Computed values

- a-InGaZnO4 (cooling rate 3 K/ps), In atom (bonded to 6 O; 3.62 Å from the defect) at interstitial H (charge -1; as H on metal; nearest metals Ga at 1.7 Å, Zn at 1.8 Å, Ga at 2.5 Å, In at 2.9 Å and In at 3.2 Å): LAK on r2SCAN geometries (remark: such values missed their lab check, which had only other elements; a learned potential made the glass; usually not the lowest form at this charge) quadrupole coupling C_Q of ¹¹⁵In -228 MHz
- amorphous SiO2 surface bearing 4.1 OH groups per nm², reaction OH* + HCOOH → O2CH* + H2O, 1.45 nm² surface unit cell, gas-phase pressure of 10 Pa: transition-state theory on HSE06-D3(BJ)//r2SCAN+rVV10 (remark: not checked against measurements; one patch of a glass that a learned potential made; other bonds change too; the slab has a lower form; with estimated vibrations) Arrhenius activation energy of desorption of the gaseous product (250 °C) 0.44 eV, log10 of the rate constant of desorption of the gaseous product in s⁻¹ (250 °C) 11.4
- the aqueous cleavage of the Si-N bond of SiH2(NH2)-NHSiH3 (a cluster model of hydrogen-rich nitride or polysilazane) by HF, 3 further explicit waters, etchant at 1 mol/L, associative path: LC-ωPBE-D3(BJ)/SMD//B3LYP-D4 (remark: this method missed its lab check; probably overstates the barrier, as another protonated group would leave first; ωB97M-V's Si-N barriers are far below those from measured etch rates) Gibbs energy barrier at 25 °C (largest rise from the reactants or any minimum reached first) 58.4 kJ/mol, log10 of the Eyring rate per bond in s⁻¹ (25 °C, 1 mol/L of etchant) 2.6
- an extra Ru atom in fluorosilicate glass (SiOF) with 7% F, mean over cells' lowest sites: PBEsol on r2SCAN geometries (remark: not checked against measurements; the glass is a bond-switching model; inside a band) transition level above valence band (+3/+2) -0.59 eV
- zincblende AlP (F-43m), sodium interstitial, dopant-favourable growth limit, μ_Na − μ_Na(elemental) = -0.32 eV: r2SCAN with HSE06 band edges (remark: a lower state may be missing; not checked against measurements) formation energy with Fermi level at valence band top (charge +1) 0.16 eV, formation energy with Fermi level in mid gap 1.30 eV
- O-deficient, Sr-doped monoclinic ZrO2 (P21/c), 3.12% of cation sites holding Sr and 1.56% of O sites empty for charge neutrality, in-plane lattice fixed to the polar phase's (111) plane at +1% biaxial strain, most stable orientation of this phase, one Zr31SrO63 special quasirandom structure: r2SCAN+rVV10 mean Bader charge of Sr 1.59 e, mean Bader charge of Zr 2.67 e, mean Bader charge of O -1.34 e
- TaN (P-6m2), WC-type structure, in shear on (10-11) along [-12-10], other stresses relaxed: r2SCAN meta-GGA (remark: not checked against measurements) engineering shear strain at the peak stress 17.5 %
- indium gallium oxide (amorphous, 3 In per 1 Ga), O atom (bonded to 4 In; 3.05 Å from the defect) at interstitial H (charge -1; as a hydroxyl; nearest metals In at 2.6 Å, In at 2.8 Å, In at 2.8 Å, In at 2.9 Å and Ga at 3.0 Å): HSE06 on r2SCAN geometries (remark: such values missed their lab check; a learned potential made the glass; the structure isn't a minimum in HSE06; it may ionize in a larger cell; metals trap two of the electrons, and in HSE06 such forms are almost never as stable as charge +1; includes a lasting rearrangement of the glass) quadrupole coupling C_Q of ¹⁷O 3.29 MHz
- amorphous In-Ga-Zn oxide (In:Ga:Zn = 1:1:2), O atom (bonded to 1 In and 3 Zn; 3.37 Å from the defect) at interstitial H (charge -1; as H on metal; nearest metals Zn at 1.7 Å, Ga at 1.7 Å, Zn at 2.9 Å, Zn at 3.0 Å and In at 3.3 Å): r2SCAN meta-GGA (remark: such values missed their lab check; a learned potential made the glass; usually not the lowest form at this charge; includes a lasting rearrangement of the glass; the sign means little, as η is near 1) quadrupole coupling C_Q of ¹⁷O -2.09 MHz, field-gradient asymmetry η 0.96
- O diffusion along the Σ13 (431)[-111] symmetric tilt grain boundary in bcc Mo: RPBE (remark: the same calculation in r2SCAN missed its lab check) segregation energy from its most stable site in bulk Mo (negative if bound) -2.16 eV
- diamond cubic Si (Fd-3m), O on Si's site, charge 0, C2v symmetry, local vibrational mode: the 2nd highest of 2, mostly of atoms other than the defect's O: RPBE at r2SCAN's lattice harmonic wavenumber (64-site cell, one k-point) 520 cm-1
- amorphous HfO2 surface bearing 6.7 OH groups per nm², reaction [C4H9S]* + Hf(NEtMe)4 → NEtMe* + [C4H9S]Hf(NEtMe)3 (Hf(NEtMe)4 = tetrakis(ethylmethylamido)hafnium) at a full inhibitor layer of butanethiol (bound by BuSH + OH* → C4H9S* + H2O; 3.3 per nm²), slab cell with a surface area of 1.19 nm²: ωB97M-V//r2SCAN+rVV10 (remark: not checked against measurements; from a constrained structure, not a true saddle; one patch of a glass that a learned potential made) transition-state energy (relative to the separated reactants) -0.14 eV, activation barrier (from the adsorbed state) 0.84 eV
- gas-phase ion-pair formation e⁻ + AsH2(tBu) → AsH(tBu)⁺ (rearranged) + H⁻ + e⁻: B2GP-PLYP-D3(BJ)//ωB97X-D3(BJ) (remark: not checked against measurements) thermochemical threshold energy at 0 K 10.21 eV
- clean (110)-oriented NiAl surface, surface Ni atom (bonded to 6 Al and 4 Ni, and to Si of the adsorbate; 0.1 Å below the adsorbate-free surface's top heavy atom; one of 2 alike) beside intact adsorbed SiCl2, adsorbate coverage of 1.08 per nm²: r2SCAN ΔSCF on r2SCAN+rVV10 geometries (remark: its lab check passed, but had no case like this) core-level Ni 2p3/2 binding energy (from the Fermi level, calibrated to one measured line) 853.19 eV, core-level Ni 2p3/2 binding-energy shift (relative to the substrate's own line) 0.31 eV, initial-state part of the Ni 2p3/2 shift (relative to the substrate's own line) 0.31 eV, final-state (screening) part of the Ni 2p3/2 shift (relative to the substrate's own line) 0.00 eV
- gas-phase dissociative electron attachment e⁻ + Pd(allyl)(OH) → Pd(allyl)⁻ (rearranged) + OH: B2GP-PLYP-D3(BJ)//ωB97X-D3(BJ) (remark: not checked against measurements) thermochemical threshold energy at 0 K 2.46 eV
- wz-GaN:Zn,Zr with 25% Zn and 25% Zr as percentages of all cation sites, zero pressure, single Ga24Zn12Zr12N48 SQS realization, uniform (no nucleation or domain walls) switching through the layered hexagonal structure: r2SCAN+rVV10 (remark: this method missed its lab check; real films switch at far lower fields) intrinsic coercive field from the path's steepest slope (forward) 17.8 MV/cm, intrinsic coercive field from the path's steepest slope (backward) 18.4 MV/cm
- gaseous SiH3(nPr), name: propylsilane: ωB97M-V//ωB97X-D3(BJ) change in the cation's energy on relaxing from the neutral's geometry -0.95 eV
- surface reaction SiH(ads) → H(ads) + Si(ads) on Ir(111): harmonic transition-state theory on optB88-vdW//rev-vdW-DF2 (remark: the same calculation in rev-vdW-DF2 missed its lab check on barriers; the saddle is mainly another motion than the bond's breaking) log10 of the forward rate constant in s⁻¹ (200 °C) 5.9, log10 of the forward rate constant in s⁻¹ (300 °C) 7.1, log10 of the forward rate constant in s⁻¹ (400 °C) 8.0, log10 of the backward rate constant in s⁻¹ (300 °C, per site at unit coverages) 7.0
- gaseous Ti(MeCp)Cl3, name: trichloro(methylcyclopentadienyl)titanium: ωB97M-V//ωB97X-D3(BJ) (remark: not checked against measurements) vertical ionization energy 9.45 eV, adiabatic ionization energy 8.99 eV, vertical electron affinity 1.81 eV, adiabatic electron affinity 2.35 eV, anion vertical detachment energy 2.66 eV
- Si–C bond-breaking reaction between H2O and the organosilicate low-k model compound Si(OSiH3)(OH)2-CH3 in the aqueous phase, associative mechanism, in pure water, 3 extra water molecules treated explicitly: ωB97M-V/C-PCM//B3LYP-D4 (remark: this method missed its lab check) Gibbs energy of the reactant complex relative to the separated reactants (25 °C) 12.3 kJ/mol, Gibbs energy of the first intermediate relative to the separated reactants (adduct, 25 °C) 111.8 kJ/mol, Gibbs energy of the second transition state relative to the separated reactants (2 H transfers, 25 °C) 114.0 kJ/mol, Gibbs energy of the second intermediate relative to the separated reactants (adduct, 25 °C) 62.1 kJ/mol, Gibbs energy of the third transition state relative to the separated reactants (Si-C breaks and 2 H transfers, 25 °C) 205.2 kJ/mol, Gibbs energy of the product complex relative to the separated reactants (25 °C) -78.4 kJ/mol
- single Zn-for-Cu substitution in the uppermost atomic plane of Cu(110): RPBE on rescaled rev-vdW-DF2 geometries (remark: the same calculation in rev-vdW-DF2 missed its lab check on pure metals) substitution energy (Zn taken from solid Zn, Cu returned to solid Cu) -0.48 eV, segregation energy (from the like site 3.7 Å deep, negative if this site is favored) -0.28 eV
- Mn(CO)⁻ + Cl dissociation channel of electron attachment to an isolated MnCl(CO) molecule: CCSD(T)//ωB97X-D3(BJ) (remark: not checked against measurements; spin-contaminated) thermochemical threshold energy at 0 K 3.70 eV
- BBB(ads) → B2(ads) + B(ads) on Al-terminated γ-TiAl(110): optB88-vdW//rev-vdW-DF2 (remark: the same calculation in rev-vdW-DF2 missed its lab check; the saddle has no imaginary mode on a rigid slab; the surface itself rearranges) activation barrier from the adsorbed reactant 1.26 eV
- gas-phase reaction AuCl(NMe3) → AuCl + NMe3: a collision-limit estimate on ωB97M-V//PBE0-D3(BJ) (remark: not checked against measurements) log10 of an upper bound on the high-pressure rate constant in s⁻¹ (200 °C) -3.2, log10 of an upper bound on the high-pressure rate constant in s⁻¹ (300 °C) 0.5, log10 of an upper bound on the high-pressure rate constant in s⁻¹ (400 °C) 3.1
- WC-type MoC, at the r2SCAN equilibrium geometry: r2SCAN meta-GGA mean Fermi velocity 6.12 ×10⁵ m/s
- a free-standing (-101) film of 8 cation layers cut from monoclinic (P21/c) ZrO2, with 5 H2O taken up on each face per 35 Å² cell: PBEsol on r2SCAN+rVV10 geometries (remark: the same calculation in r2SCAN+rVV10 missed its lab check) surface energy (mean of both faces, relative to the crystal and free H2O at 0 K) -0.9 J/m², energy change from the bare film (per H2O taken up, negative if favorable) -1.011 eV
- ZB GaAs, niobium substituting for gallium, RTA at 300 K, 1×10^20 uncharged defects per cm³, each with 2 unpaired electrons: HSE06 (partly with r2SCAN force constants) + T-matrix and Boltzmann transport (remark: the same calculation in r2SCAN missed its lab check; leaves out scattering by the defect's spin or reorientation; from a small supercell, whose images affect the defect strongly) phonon frequency (below which 50% of the heat is carried) 1.6 THz, phonon mean free path (below which 50% of the heat is carried) 180 nm
- H-transfer step from adsorbed SiH3CH3 to the W(110) surface, SiH3CH3* → SiH2CH3* + H*: rev-vdW-DF2 (remark: not checked against measurements) reaction energy (each species adsorbed separately) -0.35 eV
- amorphous silicon oxycarbide with 9% C and no H (modelled as Si42C10O64), reaction Si-O + NH3 → Si-NH2 + H-O of one molecule with one Si-O bond, at one 1.66 Å bond picked as typical, with the attacked Si bonded to 3 O and 1 C, and the leaving O to 2 Si at an angle of 129° to the bond: transition-state theory on r2SCAN+rVV10 (remark: not checked against measurements; the glass is a bond-switching model; other bonds change too; includes the molecule's move from another atom, where it may react more easily; no tunnelling or back reaction) log10 of the prefactor in s⁻¹ (including the zero-point term, 25 °C) 13.1, log10 of the rate constant in s⁻¹ (once the molecule is beside the bond, 400 °C) -2.9, log10 of the prefactor in s⁻¹ (including the zero-point term, 400 °C) 12.4, log10 of the rate constant in s⁻¹ (once the molecule is beside the bond, 900 °C) 3.4, log10 of the prefactor in s⁻¹ (including the zero-point term, 900 °C) 12.2
- rutile NiF2 (P4_2/mnm): r2SCAN+rVV10//rev-vdW-DF2 (remark: open d shells are described poorly without a U; on a k-mesh that can miss the band edges) calculated band gap 3.2 eV; vs measured: band gap = 9.0 eV
- W(100) substrate with a pseudomorphic Pb coating: r2SCAN+rVV10 (remark: this method missed its lab check on wetting; the slab's magnetism may be an artefact) energy per atom to add monolayer 1 from the unstrained bulk metal (negative if it wets) -1.46 eV, energy per atom to add monolayer 2 from the unstrained bulk metal -0.02 eV, energy per atom to add monolayer 3 from the unstrained bulk metal 0.20 eV, change in surface energy from the first monolayer, against the bulk metal -2.34 J/m², binding energy per atom of the first monolayer against free atoms (positive if bound) 4.56 eV, energy per atom to bury the first monolayer under the substrate's top layer 4.65 eV
- the reaction CH2OH* → CH2* + OH* on Sc/Si-terminated ScSi(010) (axes c < a < b): harmonic transition-state theory on optB88-vdW//rev-vdW-DF2 (remark: the same calculation in rev-vdW-DF2 missed its lab check on barriers) log10 of the forward rate constant in s⁻¹ (200 °C) 8.0, log10 of the forward rate constant in s⁻¹ (300 °C) 9.0, log10 of the forward rate constant in s⁻¹ (400 °C) 9.7